Task: estimate the r2SCAN result for Sr3Ga3Ge2NbO14 (space group P321) (at 600 kelvin).
Answer: third-order force as a percentage of the second-order force for classical thermal displacements 23, 100 × τ_4ph⁻¹/τ_total⁻¹ for heat-carrying modes 24 and percentage of κ_lat carried by phonon coherences 54